First-principles data

crystal	space group	method	enthalpy of mixing ΔH_mix from the P6/mmm end members SrPd3Au2 and LaPd3Au2 [meV/atom]
SrLaPd6Au4	Immm, orthorhombic	OFR2	-6.059